Calculated properties

crystal	symmetry	functional	net magnetic moment μ [μB/atom]
HfNbInC	P-6m2	DFT (r2SCAN)	0.00